Q: What does RPBE//rev-vdW-DF2 give for CpH adsorbed on Al-terminated θ-CuAl2(001) (remark: the same calculation in rev-vdW-DF2 missed its lab check)?
A: The E_ads (negative if bound) is -0.62 eV and the ΔE_form (ref. CH4(g) and H2(g)) is 5.88 eV.

Task: estimate the DD-RSH-CAM result for substitutional W on the Zr site (W_Zr) in ordered Hf0.5Zr0.5O2 (P21) (alloy with ordered site occupancies).
Answer: PL FWHM (300 K, hole capture, initial charge +1) 0.70 eV

Task: estimate the HSE06 on r2SCAN geometries result for an In atom (neighbours O at 2.10, 2.11, 2.17 and 2.41 Å; nearest metal Zn at 2.98 Å; 2.06 Å from the defect) with the most spin in its sphere at an O vacancy (charge +1; the missing O was bonded to 2 In and 1 Ga; nearest metals In at 2.1 Å, In at 2.2 Å, Ga at 3.0 Å, In at 3.2 Å and Ga at 3.5 Å) in am-InGaZnO4 (remark: not checked against measurements; a learned potential made the glass; it may ionize in a larger cell; this method's Ga and In couplings were 30 to 70% too small in two measured radicals; the isotropic part lacks core polarization; this form is never the stable one in HSE06).
Answer: A_iso(¹¹⁵In) 4937 MHz, weakest principal hyperfine coupling to the indium-115 nucleus 4856 MHz, principal hyperfine parameter A_ii of ¹¹⁵In (second largest in magnitude) 4858 MHz and ¹¹⁵In A-tensor principal value (largest by absolute value) 5098 MHz

Task: estimate the harmonic transition-state theory on RPBE//rev-vdW-DF2 result for the splitting of surface-bound CH3N into surface-bound CH3 and one nitrogen adatom on the (001) face of beta-Mo2N terminated by molybdenum and nitrogen.
Answer: log10(k_f/s⁻¹) at 200 °C 1.6, log10(k_f/s⁻¹) at 300 °C 3.5, log10(k_f/s⁻¹) at 400 °C 4.9 and base-10 logarithm of the per-site reverse rate constant in s⁻¹ at 300 °C and unit coverages 1.1

Task: estimate the r2SCAN with semicore states result for an In atom (bonded to 6 O at 2.06 to 2.57 Å) in a-InGaZnO (In:Ga:Zn = 3:1:2) (pristine structure from quench run 7) (remark: such values missed their lab check, which had only other elements; a learned potential made the glass).
Answer: C_Q(¹¹⁵In) -370 MHz

Q: What does r²SCAN give for the Σ3 [1-10] asymmetric tilt grain boundary with boundary planes (77-8) and (-1-14) in bcc Mo (remark: not checked against measurements)?
A: The work of separation is 5.59 J m⁻².

Q: What does transition-state theory on rev-vdW-DF2//r2SCAN+rVV10 give for HfCl4 adsorbed on a full inhibitor layer of acetic acid (bound by AcOH + OH* → C2H3O2* + H2O; 5.6 per nm²), less one molecule per cell, on Cu2O(100) with a bridging OH density of 5.6 nm⁻², as a model of the native oxide on Cu (1.43 nm² periodic slab model) (remark: not checked against measurements; with estimated vibrations)?
A: The Arrhenius activation energy E_a,des for desorption of the intact molecule, T = 250 °C is 1.37 eV, the log10[k_des,mol (s⁻¹)] at 150 °C is 1.0, the log10[k_des,mol (s⁻¹)] at 250 °C is 4.2 and the log10[k_des,mol (s⁻¹)] at 350 °C is 6.3.

Task: estimate the HSE06 result for an O vacancy defect near the interface of an amorphous SiO2 film with a β-Ga2O3(-201) substrate (within a-SiO2, 1.4 Å beyond interface 1, first shell of 2 Si) (remark: one site in one model; this method missed its lab check).
Answer: Fermi contact coupling of 29Si at the atom carrying the most spin, charge state +1 -1233.1 MHz

Q: What does transition-state theory on optB88-vdW//r2SCAN+rVV10 give for the reaction O-H* + Hf(NMe2)4 → O-Hf(NMe2)3* + HNMe2 (Hf(NMe2)4 = tetrakis(dimethylamido)hafnium) on OH- and NH-terminated β-Si3N4(0001) (6.0 OH/nm², 6.0 NH/nm²) (1.50 nm² surface unit cell, gas-phase pressure of 10 Pa) (remark: r2SCAN+rVV10 missed its lab check on sticking probabilities; a lower path may exist; the slab has a lower form)?
A: The log10 of the site-normalised net rate (s⁻¹) at 150 °C, parallel reactions not considered is 4.1, the log10 of the site-normalised net rate (s⁻¹) at 250 °C, parallel reactions not considered is 4.1, the log10 of the site-normalised net rate (s⁻¹) at 350 °C, parallel reactions not considered is 4.0 and the log10 of the site-normalised net rate (s⁻¹) at 450 °C, parallel reactions not considered is 4.0.

Q: What does PBEsol give for hexagonal close-packed Ru (remark: not checked against measurements)?
A: The λ_ep is 0.439, the transport electron-phonon coupling constant λ_tr along a is 0.464, the transport electron-phonon coupling constant λ_tr along c is 0.439 and the Allen-Dynes logarithmic average phonon frequency is 24.3 meV.
Experimentally, it has an electron–phonon coupling constant of 0.4.

Task: estimate the transition-state theory on optB88-vdW//r2SCAN+rVV10 result for the reaction O-[C3H9Si]* + HfCpCl3 → O-Hf(C5H5)Cl2* + [C3H9Si]Cl (HfCpCl3 = trichloro(cyclopentadienyl)hafnium) at a full inhibitor layer of (dimethylamino)trimethylsilane (bound by SiMe3(NMe2) + H* → SiC3H9* + C2H7N; 2.5 per nm²) on a-HfO2 (6.7 OH/nm²) (1.19 nm² surface unit cell, gas-phase pressure of 10 Pa) (remark: not checked against measurements; from a constrained structure, not a true saddle; one patch of a glass that a learned potential made; the products lie above the transition state; with estimated vibrations).
Answer: Arrhenius activation energy E_a with the adsorbed state as initial state, T = 250 °C 0.72 eV, common logarithm of the forward reaction rate coefficient (per second, from the adsorbed state) at 250 °C 5.0 and log10 of the probability of reaction per gas-surface collision at 250 °C -4.8

Task: estimate the RPBE on rescaled r2SCAN geometries result for a self-supporting film (orientation (110), thickness 1.77 nm) of Cu (Fm-3m) (14 monolayers).
Answer: electronic density of states at the Fermi energy, N(E_F) 0.313 states/(eV atom)

Q: What does r²SCAN give for substitutional C on the O site (C_O) in β-Ga2O3 (C2/m) (3-fold Ga-coordinated O site, mean distance 1.91 Å, total magnetic moment 1 μB for q = +3 and 0 μB for q = +2, metastable configuration for q = +2) (remark: it has rearranged away from the named sites; one charge is never the lowest (negative U); this method missed its lab check)?
A: The (+3/+2) defect level above the top of the valence band is 1.63 eV and the (+3/+2) defect level below the bottom of the conduction band is 1.39 eV.

Task: estimate the B2GP-PLYP-D3(BJ)//ωB97X-D3(BJ) result for the gas-phase dissociative ionization e⁻ + Mo(O)Me → MoO⁺ + CH3 + 2 e⁻ (remark: not checked against measurements; a ground state's spin is unsure).
Answer: thermochemical reaction threshold ΔE(0 K) 10.27 eV

Task: estimate the LDA on r2SCAN geometries result for glide on (10-10) with slip vector 1/3[-12-10] in CdSe (P63mc) (d = 2.51 Å between the atomic planes on either side of the cut) (remark: not checked against measurements).
Answer: unstable SFE with both in-plane and out-of-plane relaxation 507 mJ/m²

Q: What does HSE06 (partly with r2SCAN force constants) + T-matrix and Boltzmann transport give for interstitial Ni in AlSb (F-43m) (neutral, 1e20 defects/cm³) (remark: the same calculation in r2SCAN missed its lab check)?
A: The 200 K lattice thermal conductivity is 42.7 W/mK, the 400 K lattice thermal conductivity is 24.8 W/mK and the 600 K lattice thermal conductivity is 17.6 W/mK.

Q: What does r2SCAN with semicore states give for a Zn atom (bonded to 4 O at 1.87 to 2.06 Å) in indium zinc oxide (amorphous, 2 In per 1 Zn) (pristine structure from quench run 1) (remark: such values missed their lab check; a learned potential made the glass)?
A: The ⁶⁷Zn quadrupole coupling C_Q (eQV_zz/h) is -27.6 MHz.

Task: estimate the DD-PBE0 on HSE06 geometries result for the O–vacancy complex (O_N–Vac_N) in wurtzite AlN (charge -1, spin 1/2, about Cs symmetry, nucleus: Al with 4 N at 1.86 to 1.90 Å, 5.2 Å from the atom with the most spin, mean of 2 alike).
Answer: net spin within the atom's Voronoi cell 0.009 electrons

Task: estimate the ωB97M-V//ωB97X-D3(BJ) result for the gas-phase dissociation Hf(MeCp)Me(OMe)⁺ → Hf(MeCp)(OMe) + CH3⁺ (remark: not checked against measurements; spin-contaminated).
Answer: E_diss at 0 K 7.10 eV

Q: What does r²SCAN give for the recoil ejection of N from the surface of clean HfN(100) (N recoil perpendicular to and away from the surface, outermost site, 5 N–Hf surface bonds, cell area 0.82 nm², 0 K)?
A: The mean length of its N-Hf bonds to the surface (before the kick) is 2.27 Å, the Bader partial charge on the recoil nitrogen atom before it is kicked is -1.91 e and the mean Bader charge on the bonded Hf neighbors before the kick is 1.96 e.

Q: What does r2SCAN+rVV10 give for the band of the rock of CH3 bonded to Si (the highest in wavenumber of 3 such; 3 modes per cell) at the reacting site after the step O-H* + SiMe3(NMe2) → O-SiMe3* + HNMe2 on hydroxylated monoclinic ZrO2(-111) slab carrying 4.5 bridging OH groups per square nanometer (slab model with a cell area of 1.3 nm²) (remark: such values missed their lab check in r2SCAN+rVV10; the product may have lower forms)?
A: The lowest harmonic frequency in the band is 831 1/cm and the position of the band's highest-lying mode in the harmonic approximation is 857 1/cm.

Task: estimate the r2SCAN+rVV10 result for the etch step *ReBr + *Br → ReBr2(g) (the Re is an adatom, and takes Br from the terrace) on Br-covered Re(0001) (3.8 Br atoms per nm² on the terrace) (in-plane supercell area: 1.05 nm2) (remark: not checked against measurements; a higher saddle may lie on the way).
Answer: forward activation energy 0.46 eV and reverse barrier from the adsorbed products 0.04 eV

Q: What does rev-vdW-DF2 give for the reaction C6H6* → CHCHCHCHCHCH* on W(110) (remark: this method missed its lab check)?
A: The activation barrier relative to the adsorbed reactant is 0.97 eV and the E_TS relative to the gas-phase reactant is -1.57 eV.

Task: estimate the r²SCAN result for an O atom (bonded to 1 In, 1 Ga and 1 Zn; 3.23 Å from the defect) at an O vacancy (charge +2; the missing O was bonded to 3 In; nearest metals In at 2.3 Å, In at 2.5 Å, In at 2.7 Å, Ga at 3.3 Å and Ga at 3.9 Å) in a-InGaZnO (In:Ga:Zn = 1:2:1) (remark: not checked against measurements; a learned potential made the glass; without the cell's charged background, about 0.2 eV higher per unit of positive charge; with the core hole its sign may differ).
Answer: initial-state ΔBE(O 1s) vs. the O mean in the defect-free film -0.24 eV and initial-state ΔBE(O 1s) vs. the same atom without the defect 0.35 eV

Task: estimate the r2SCAN+rVV10//rev-vdW-DF2 result for SiF4 in the solid state (molecular solid of I-43m symmetry, primitive cell containing 1 formula unit, packing assumed from the corresponding germanium compound) (remark: the same calculation in rev-vdW-DF2 missed its lab check on differences between like compounds; melting and decomposition are ignored).
Answer: base-10 logarithm of the vapor pressure in Pa at -175 °C -8.4, base-10 logarithm of the vapor pressure in Pa at -125 °C -1.2, base-10 logarithm of the vapor pressure in Pa at -75 °C 2.3, base-10 logarithm of the vapor pressure in Pa at 25 °C 5.7 and T_sub(P_vap = 1 Torr) 195 K

Task: estimate the HSE06 on r2SCAN geometries result for an O atom (bonded to 3 In at 2.07 to 2.13 Å) (the higher in coupling of 2 such) in amorphous In2O3 (defect-free, quenched sample 2) (remark: such values missed their lab check; a learned potential made the glass).
Answer: ¹⁷O C_Q 6.06 MHz

Q: What does RPBE give for regular Si-Si bonding site near the interface of Si(001) with Si4O5N2 (0.1 Å into the amorphous Si4O5N2 from interface 2, total charge 0, reaction: Si-Si + HF → Si-F + H-Si) (remark: one path at one site in one model; the reactants have a lower arrangement; not checked against measurements)?
A: The energy of the reaction-path starting point relative to the neutral site and HF at infinite separation is 0.68 eV.

Q: What does r²SCAN give for a Zn atom (bonded to 4 O at 1.91 to 2.02 Å) in amorphous In-Ga-Zn oxide (In:Ga:Zn = 1:3:6) (defect-free, quenched sample 2) (remark: such values missed their lab check; a learned potential made the glass)?
A: The ⁶⁷Zn quadrupole coupling C_Q (eQV_zz/h) is -19.6 MHz and the electric field gradient asymmetry parameter is 0.43.

Task: estimate the harmonic transition-state theory on RPBE//rev-vdW-DF2 result for the reaction CHNH2* → CNH2* + H* on Si-terminated ZrSi2(021) (axes c < a < b).
Answer: log10(k_f/s⁻¹) at 200 °C 3.0, log10(k_f/s⁻¹) at 300 °C 4.8, log10(k_f/s⁻¹) at 400 °C 6.0 and base-10 logarithm of the per-site reverse rate constant in s⁻¹ at 300 °C and unit coverages 7.2

Task: estimate the CCSD(T)//ωB97X-D3(BJ) result for the gas-phase ion-pair formation e⁻ + As(OEt) → As⁻ + OEt⁺ (rearranged) + e⁻ (remark: not checked against measurements).
Answer: thermochemical reaction threshold ΔE(0 K) 8.26 eV

Q: What does ωB97M-V//ωB97X-D3(BJ) give for the gas-phase dissociative electron attachment e⁻ + InMe2(dmae) → InMe2 + dmae⁻ (dmae: 2-dimethylaminoethoxo) (remark: not checked against measurements)?
A: The thermochemical reaction threshold ΔE(0 K) is 2.34 eV.

Q: What does PBEsol give for rutile TiO2 with 1 Sn for Ti in 8 formula units ((001) film at 0% biaxial strain, space group C2/m, the ideal rutile cell's axes a ≤ b) (remark: the same calculation in PBEsol on the r2SCAN+rVV10 structure missed its lab check)?
A: The ε_∞ along a is 6.68, the b-axis optical permittivity is 6.68 and the optical permittivity ε_∞ along c is 8.01.